Within DFT-PBEsol, Ga$_3$CrTi$_4$ (I4/mmm, No. 139) is found to have a density of states within about 0.2 eV of the Fermi level of 0.700 states/eV per atom, a shear modulus (Hill average) of 36.55 GPa, a Young's modulus (Hill average) of 101.1 GPa, an elastic constant C11 of 231.1 GPa, an elastic constant C12 of 57.77 GPa and an elastic constant C13 of 141.1 GPa. AlIn$_2$Sb$_3$(100) surface (Pmmn, No. 59) (10.0 Å thick) was studied in WC, where its density of states within about 0.2 eV of the Fermi level equals 0.354 states/eV per atom. Within hybrid DFT (HSE06), the neutral V$_{S}$ defect (site 2 of 2) in Li$_2$NaKS$_2$ (P4mm, No. 99) (24-atom cell, μ$_i$ = μ$_i$(pure element)) (remark: doubtful: it includes the strain energy of another functional's geometry) is found to have a formation energy of 4.84 eV. A sheet of ZnSnSSe (P3m1, No. 156) (number of layers: 1) was studied in r²SCAN+rVV10, where its cleavage energy equals 0.30 J/m². The Si$_{N}$ defect in In$_6$NP$_5$ (P3m1, No. 156) (on 1 of 4 sublattice sites) was studied in DFT (LDA) (remark: doubtful: it includes the strain energy of another functional's geometry), where its substitution energy equals 0.35 eV. Ta2MoCrN4 (P-6m2) was studied in DFT (r2SCAN), where its formation energy equals -0.70 eV per atom. A neutral S vacancy (next to 3 Mg and 3 Y) in MgY2S3 (P-3m1) (24-atom cell) was studied in DFT (LDA), where its density of states within about 0.4 eV of the Fermi level equals 0.283 states/eV per atom. A neutral O interstitial in NaBaNb2O6 (Cmmm) (30-atom cell) was studied in MS-PBEl, where its density of states within about 0.4 eV of the Fermi level equals 0.112 states/eV per atom. Within mBEEF, the neutral Mg$_{Pd}$ defect in GaPd$_2$Mg (P4/mmm, No. 123) (32-atom host supercell) is found to have a density of states within about 0.4 eV of the Fermi level of 0.365 states/eV per atom. A sheet of Mo$_2$STe$_3$ (C2/m, No. 12) (3L) was studied in DFT (r2SCAN) (remark: doubtful), where its ionization potential equals 5.00 eV. Within hybrid DFT (HSE06), IrZrP(10-10) surface (P-62m, No. 189) (5.5 Å thick) (remark: doubtful: it includes the strain energy of another functional's geometry) is found to have a surface energy of 2.28 J/m². Cu$_2$Nb (P6/mmm, No. 191) was studied in LDA (VWN), where its density of states within about 0.2 eV of the Fermi level equals 0.307 states/eV per atom and its mean Fermi velocity equals 5.424 10⁵ m/s.